First-principles data

Task: estimate the binary-encounter-Bethe (BEB) theory on G0W0 levels//ωB97X-D3(BJ) result for gaseous GeN (name: germanium mononitride) (remark: not checked against measurements).
Answer: electron energy at the peak of the ionization cross section 63 eV

Task: estimate the binary-encounter-Bethe (BEB) theory on G0W0 levels//ωB97X-D3(BJ) result for gaseous InMe(NiPr2) (name: (diisopropylamido)(methyl)indium) (remark: not checked against measurements).
Answer: electron energy at the peak of the ionization cross section 72 eV

Q: What does binary-encounter-Bethe (BEB) theory on G0W0 levels//ωB97X-D3(BJ) give for gaseous PH(NHMe)2 (name: bis(methylamino)phosphine) (remark: not checked against measurements)?
A: The electron energy at the peak of the ionization cross section is 71 eV.

Task: estimate the binary-encounter-Bethe (BEB) theory on G0W0 levels//ωB97X-D3(BJ) result for gaseous GaPhCl2 (name: dichloro(phenyl)gallium) (remark: not checked against measurements).
Answer: electron energy at the peak of the ionization cross section 72 eV

Q: What does binary-encounter-Bethe (BEB) theory on G0W0 levels//ωB97X-D3(BJ) give for gaseous Si(vinyl)F (name: fluoro(vinyl)silicon) (remark: not checked against measurements)?
A: The electron energy at the peak of the ionization cross section is 74 eV.

Task: estimate the binary-encounter-Bethe (BEB) theory on G0W0 levels//ωB97X-D3(BJ) result for gaseous GeH3(CF3) (name: (trifluoromethyl)germane) (remark: not checked against measurements).
Answer: electron energy at the peak of the ionization cross section 92 eV

Task: estimate the binary-encounter-Bethe (BEB) theory on G0W0 levels//ωB97X-D3(BJ) result for gaseous GeMe(NH2)2 (name: diamido(methyl)germanium) (remark: not checked against measurements).
Answer: electron energy at the peak of the ionization cross section 69 eV

Task: estimate the binary-encounter-Bethe (BEB) theory on G0W0 levels//ωB97X-D3(BJ) result for gaseous CHF2CHF (name: 1,2,2-trifluoroethyl radical) (remark: not checked against measurements).
Answer: electron energy at the peak of the ionization cross section 106 eV

Task: estimate the binary-encounter-Bethe (BEB) theory on G0W0 levels//ωB97X-D3(BJ) result for gaseous SiF2(OiPr) (name: difluoro(isopropoxo)silicon) (remark: not checked against measurements).
Answer: electron energy at the peak of the ionization cross section 87 eV

Task: estimate the binary-encounter-Bethe (BEB) theory on G0W0 levels//ωB97X-D3(BJ) result for gaseous AlCl(NH2) (name: amidochloroaluminium) (remark: not checked against measurements).
Answer: electron energy at the peak of the ionization cross section 64 eV

Q: What does binary-encounter-Bethe (BEB) theory on G0W0 levels//ωB97X-D3(BJ) give for gaseous 1,3-C4F6 (name: hexafluoro-1,3-butadiene) (remark: not checked against measurements)?
A: The electron energy at the peak of the ionization cross section is 110 eV.

Task: estimate the binary-encounter-Bethe (BEB) theory on G0W0 levels//ωB97X-D3(BJ) result for gaseous Al(SiMe3)Cl (name: chloro(trimethylsilyl)aluminium) (remark: not checked against measurements).
Answer: electron energy at the peak of the ionization cross section 62 eV